Simulation summary

## RhNi6Au (space group P4/mmm)
r2SCAN results
remark: doubtful: it includes the strain energy of another functional's geometry
E_form: 0.05 eV atom⁻¹